| crystal | space group | case | functional | remark | result |
|---|---|---|---|---|---|
| InAl3P2Sb2 | R3m | Sn atom occupying a Sb lattice site (next to 4 Al), 1/8 substitution | HSE | - | calculated highest occupied to lowest unoccupied eigenvalue gap 0.000 eV |
| AgCu2 | Fd-3m | - | r²SCAN | - | density of electronic states g(E) within roughly 0.4 eV on either side of the Fermi level 0.295 states/eV per atom |
| GaSb | - | (100) film, about 14 Å thick, with P for the outermost Sb | GGA-PBEsol | - | density of electronic states g(E) within roughly 0.2 eV on either side of the Fermi level 0.410 states/eV per atom |
| BaCuCrS3 | P21/m | - | PBEsol+DMFT | - | largest persistent d-electron local moment in the paramagnet 3.121 μB; maximum instantaneous local moment of a d shell 3.320 μB |
| LaNb2Al4 | I4/mmm | - | GGA-PBEsol | - | lowest ω_opt(Γ) (< 0 if imaginary) 110.5 cm^-1 |
| In3Ga5P7As | Pmm2 | Zn atom occupying a Ga lattice site (site 4 of 5), 1/10 substitution | HSE | doubtful: it includes the strain energy of another functional's geometry | substitution energy E_sub 1.1 eV |
| LaLuCu2O2Se2 | P4mm | neutral O vacancy, 32-atom cell, from the pure elements | HSE | doubtful: it includes the strain energy of another functional's geometry | E_form 6.3 eV |
| Sr2Ti2Bi2OF2 | Fmmm | Sb atom occupying a Bi lattice site, 1/8 substitution | SOGGA | - | density of electronic states g(E) within roughly 0.4 eV on either side of the Fermi level 0.357 states/eV per atom |
| Ti2ZnGa | P4/mmm | Pb atom occupying a Ga lattice site, 1/8 substitution | HSE | - | density of electronic states g(E) within roughly 0.4 eV on either side of the Fermi level 0.610 states/eV per atom |
| Ca2PbBr6 | P-31m | (10-11) surface, 9.0 Å thick film | r²SCAN | - | electron affinity (EA) 3.2 eV |
| rock-salt HfN | Fm-3m | Li substituting for Hf, 12.5% Li | MS-PBEl | - | density of electronic states g(E) within roughly 0.4 eV on either side of the Fermi level 0.208 states/eV per atom |
| HfNi7Mn8 | Fd-3m | far pair | r²SCAN | - | density of electronic states g(E) within roughly 0.4 eV on either side of the Fermi level 0.472 states/eV per atom; spin polarisation near the Fermi level -26.79 %; net spin magnetisation per cell 68.39 μB; maximum site-projected spin moment 3.826 μB |
| TaMo6 | R-3 | Pb atom occupying a Ta lattice site, 1/5 substitution | r2SCAN+rVV10+SOC | doubtful: it includes the strain energy of another functional's geometry | substitution energy E_sub 2.9 eV |
| Cd5ZnS2Se4 | P31m | neutral S on the Cd site (next to 1 S and 3 Se), 36-atom supercell, referenced to the pure elements | rMS-RPBEl | doubtful: it includes the strain energy of another functional's geometry | E_form 3.6 eV |
| Ti4TaAl5 | P4/mmm | Pb atom occupying an Al lattice site (site 2 of 3), 1/20 substitution | r2SCAN-L | - | density of electronic states g(E) within roughly 0.4 eV on either side of the Fermi level 0.769 states/eV per atom |
| TaNb2Rh3 | P4/mmm | neutral Ta on the Nb site, 24-atom supercell, referenced to the pure elements | HSE | doubtful: it includes the strain energy of another functional's geometry | E_form -0.1 eV |